Computed values

formula; space group; functional; mean atomic volume [Å³ per atom]
trigonal PdCuSn2; P-3m1; PBEsol; 19.0